Simulation summary

Ru2Al3 [I4/mmm]; RPBE + Boltzmann transport (remark: the same calculation in r2SCAN missed its lab check); ρa(673 K), phonon-limited: 18.2 micro-ohm cm; ρph along the c axis at 673 K: 62.7 micro-ohm cm; phonon-limited electrical resistivity at 673 K, averaged over directions: 23.8 micro-ohm cm
3C-carborundum, Co on the Si site (Co_{Si}), charge state +1; PBEsol (partly with r2SCAN force constants) + T-matrix (remark: not checked against measurements; the defect's scattering is probably a little low; a weak resonance can come from the cell's size; from a small supercell, whose images affect the defect strongly); frequency of resonant phonon scattering: 6.3 THz
w-AlN:(Be,O) with Be substituting 8.33% of cations and O substituting 8.33% of anions, zero pressure, one Al44Be4N44O4 SQS; r2SCAN+rVV10 (remark: not checked against measurements); a-axis length: 3.090 angstrom; unit-cell parameter c: 4.928 angstrom
a-InGaZnO4 (cooling rate 3 K/ps), O atom (bonded to 1 In and 3 Zn; 3.40 Å from the defect) at interstitial H (charge +1; as a hydroxyl; nearest metals Ga at 2.3 Å, Ga at 2.7 Å, In at 2.8 Å, Zn at 2.9 Å and In at 3.0 Å); LAK on r2SCAN geometries (remark: such values missed their lab check; a learned potential made the glass; includes a lasting rearrangement of the glass); C_Q (e²qQ/h) of ¹⁷O: -2.07 MHz
adsorbed CN on the (10-15) surface of ruthenium, simulation cell of 1.35 nm² in the surface plane; rev-vdW-DF2 (remark: lies above a mixture of thinner and denser layers in rev-vdW-DF2); average formation energy ΔE_form per adsorbed species at 10.3 adsorbates/nm², with gaseous CH4, NH3 and H2 as references: 2.01 eV
hydroxylated α-Al2O3(0001), with 15.3 bridging OH per nm², band of the bend of OH bonded to two Al and Hf (the 3rd highest in wavenumber of 3 such; one mode per cell) at the reacting site after the step O-H* + O-HfCl3* → (O)2HfCl2* + HCl (earlier: HfCl4 binds at O-H and loses Cl as HCl), 1.4 nm² cell; rev-vdW-DF2 (remark: not checked against measurements; the product may have lower forms); IIR per cell (E ⊥ surface): 2.7 km/mol
decomposition of adsorbed CH2CCH to adsorbed CHCCH and adsorbed H on the nitrogen-terminated (10-11) face of ε-TaN; rev-vdW-DF2 (remark: not checked against measurements); reaction energy with each species adsorbed separately: 0.19 eV
gaseous WH2Cl3⁺, singlet, cation of: trichlorodihydridotungsten; ωB97X-D3(BJ); W–H distance (center to ligand): 1.661 angstrom; length of the shortest bond between central W and ligand Cl: 2.151 angstrom; center-to-ligand d_max(W–Cl): 2.190 angstrom; Cl-W-Cl bond angle (min.): 103 deg; maximum Cl–W–Cl valence angle: 119 deg; smallest ∠(Cl–W–H): 80 deg
gas-phase dissociation AlMe(CF3) → Al(CF3) + CH3; CCSD(T)//ωB97X-D3(BJ) (remark: not checked against measurements); D_0: 1.77 eV
amorphous mixed oxide of indium, gallium and zinc in the atomic proportions 3:1:1, Zn atom (neighbours O at 1.88, 1.95 and 1.96 Å; H at 1.73 Å; nearest metal Zn at 2.89 Å; 1.73 Å from the defect) at an O vacancy holding one H (charge 0; as H on metal; the missing O was bonded to 3 In; nearest metals In at 1.9 Å, In at 2.1 Å, In at 2.5 Å, Zn at 2.6 Å and In at 3.6 Å); LAK on r2SCAN geometries (remark: not checked against measurements; a learned potential made the glass; the isotropic part lacks core polarization; this form is never the stable one in HSE06); A_iso(⁶⁷Zn): 8.7 MHz; smallest-magnitude principal value of the ⁶⁷Zn hyperfine tensor: 6.4 MHz; principal value of A(⁶⁷Zn) with the second-largest magnitude: 7.8 MHz; ⁶⁷Zn HFC tensor principal value of greatest magnitude: 12.0 MHz
surface reaction HCO_ads → CH_ads + O_ads on tetragonal MoSi2(110) terminated by both Mo and Si atoms; rev-vdW-DF2; stretched C-O bond length in the TS geometry (bond breaking): 1.97 angstrom; absolute value of the transition-state imaginary frequency, frozen slab: 347 cm-1; net charge on the adsorbate at the saddle point (Bader partitioning): -2.17 e; ZPE correction to the forward barrier: -0.07 eV
clean (001)-oriented monoclinic HfO2 surface, surface Hf atom (bonded to 5 O, and to S of the adsorbate; 0.8 Å below the adsorbate-free surface's top heavy atom) beside reacted EtSH (split into C2H5S (on Hf) and H (on O)), 0.95 nm⁻² coverage; HSE06 ΔSCF on r2SCAN+rVV10 geometries (remark: its lab check passed, but had no case like this; the surface is metastable, as it has a lower form; its calibration, in a metal, may not carry over; other products may be lower; less sure for a transition metal in a compound); Hf 4f7/2 XPS peak position on a binding-energy scale zeroed at the adsorbate-free surface's vacuum level and calibrated with one measured line: 21.93 eV
interstitial C at the coincidence interface of B20 CoSi(001) with Ti-terminated TiN(111), one solute atom per 1.15 nm², matched at 6:15 surface cells, rotated by 0°, TiN strained by 1.5% and -2.4%; r²SCAN (remark: not checked against measurements; an idealized interface, with no sites tried inside the TiN; the host has moments that may be an artifact; the interface was relaxed in a higher electronic state; the conductor would break within itself first); EFS^seg, bulk CoSi interstitial site to TiN fracture surface (negative if bound): -4.46 eV
uncovered (110) face of molybdenum, Cl atom (in Cl3Ta; bonded to Ta) of reacted TaCl5 (split into Cl3Ta (on Mo) and 2 × Cl (on Mo)), 0.89 nm⁻² coverage; PBEsol ΔSCF on r2SCAN+rVV10 geometries (remark: its lab check passed, but had no case like this; other products may be lower; a charge-transfer final state, so the main line may lie higher); Fermi-referenced Cl 2p3/2 XPS binding energy calibrated to a single measured peak: 198.67 eV
zinc-blende AlAs [F-43m], Li on Al's site, charge -2, no free-carrier scattering; HSE06 (partly with r2SCAN force constants) + T-matrix and Boltzmann transport (remark: the same calculation in r2SCAN missed its lab check on dopants that give free carriers; the defect's scattering is probably a little low; the change in the bonds probably reaches beyond the atoms calculated); phonon thermal conductivity at 300 K and a defect density of 1 × 10¹⁷ cm⁻³: 99.8 W m-1 K-1; lattice thermal conductivity κL (300 K, 1e18 defects/cm³): 97.2 W m-1 K-1; phonon thermal conductivity at 300 K and a defect density of 1 × 10¹⁹ cm⁻³: 79.4 W m-1 K-1; 300 K lattice thermal conductivity at a defect density of 1E20 cm-3: 38.9 W m-1 K-1; kL (300 K, defect conc. 1e21 cm⁻³): 14.3 W m-1 K-1
Cu6 cluster on Cu(111), lowest-energy geometry found, no chemical reaction with the support; RPBE (remark: the same calculation in r2SCAN+rVV10 missed its lab check); energy gain per atom on clustering of isolated adatoms (positive if clustering is favourable): 0.30 eV; dissociation energy for loss of one atom as an isolated adatom: 0.48 eV; formation energy per atom with respect to bulk metal: 0.40 eV; binding energy per atom relative to free atoms (positive = bound): 2.63 eV; energy cost of dividing into two surface-bound clusters with 4 and 2 atoms: 0.79 eV; energy cost of dividing into two surface-bound clusters with 3 and 3 atoms: 0.90 eV
amorphous Si3N4 with 4.3 NH2 and 4.3 NH per 100 Å² of surface, reaction N-H* + Mo(cht)(CO)3 → N-Mo(CO)3(cht·H)* (Mo(cht)(CO)3 = tricarbonyl(cycloheptatriene)molybdenum), 1.16 nm² slab cell, gas phase at 10 Pa; transition-state theory on ωB97M-V//r2SCAN+rVV10 (remark: r2SCAN+rVV10 missed its lab check on sticking probabilities; a higher saddle may lie on the way; a lower path may exist; its edge-sharing tetrahedra may be unusually reactive; one patch of a glass that a learned potential made; the product can fall back, so it assumes a further step that takes 1 s; the slab has a lower form; with estimated vibrations); common logarithm of the net per-site reaction rate in s⁻¹ at 150 °C, competition from other reactions ignored: -18.8; common logarithm of the net per-site reaction rate in s⁻¹ at 250 °C, competition from other reactions ignored: -18.1; common logarithm of the net per-site reaction rate in s⁻¹ at 350 °C, competition from other reactions ignored: -17.5; common logarithm of the net per-site reaction rate in s⁻¹ at 450 °C, competition from other reactions ignored: -17.1
transition state of the gas-phase ligand exchange TaCl5 + SiH3N(CH3)2 → Ta(N(CH3)2)Cl4 + SiH3Cl, singlet reaction channel; ωB97X-D3(BJ); distance between the Si and Cl atoms of the bond being made: 2.19 angstrom; Mayer's bond order for the nascent silicon-chlorine bond: 0.80
aqueous etch step in which water, assisted by H3PO4, cleaves the Si-Si bond of the Si cluster model Si(SiH3)2(OH)-SiH3, explicit solvation by 3 extra waters, 1 molar etchant, direct channel, not via an adduct; ωB97M-V/C-PCM//B3LYP-D4 (remark: this method missed its lab check); free-energy barrier from the separated reactants for Si–O bond formation and Si–Si bond cleavage with 3 hydrogen transfers at 25 °C: 129.4 kJ mol⁻¹; Gibbs energy ΔG of the post-reactive complex relative to the reactants at infinite separation (25 °C): -66.3 kJ mol⁻¹
amorphous mixed oxide of indium, gallium and zinc in the atomic proportions 1:1:2, O atom (bonded to 2 In and 1 Zn at 1.95 to 2.14 Å), undefected host, quenched structure no. 3; r2SCAN with semicore states (remark: such values missed their lab check; a learned potential made the glass); C_Q (e²qQ/h) of ¹⁷O: 3.98 MHz
clean RuAl(110) slab, C atom (bonded to 3 H and Si; one of 3 alike) of intact adsorbed SiMe3(NMe2), 1.00 nm⁻² coverage; PBEsol ΔSCF on r2SCAN+rVV10 geometries (remark: its lab check passed, but had no case like this; the hole is probably overscreened in this small cell; a charge-transfer final state, so the main line may lie higher); Fermi-referenced C 1s XPS binding energy calibrated to a single measured peak: 285.10 eV
cubic cadmium(II) sulfide [F-43m], W on the Cd site (W_{Cd}), growth conditions chosen to minimise the dopant's formation energy, chemical potentials of 0 eV (W) and -0.26 eV (Cd) referenced to the elements; r2SCAN with HSE06 band edges (remark: not checked against measurements); defect formation energy at the valence band maximum (q = +2): -0.24 eV; defect formation energy at the valence band maximum (q = +1): 1.57 eV; energy of defect formation with the Fermi level at the gap centre: 1.86 eV
In and Y co-doped wurtzite AlN (16.7% and 16.7% of cation sites, respectively), fully relaxed, single Al32In8Y8N48 SQS, single domain; HSE (remark: the same calculation in r2SCAN+rVV10 missed its lab check); piezo coefficient d33: 9.4 pm/V; piezo coefficient d31: -4.1 pm/V; piezo coefficient d15: -4.8 pm/V; effective d33,f of a film clamped by its substrate, along c: 6.03 pm/V
gaseous Sb(SiMe3)3, name: tris(trimethylsilyl)antimony; PBE0-D3(BJ)//ωB97X-D3(BJ) (remark: not checked against measurements); vertical ionization energy: 7.36 eV; adiabatic IE: 6.59 eV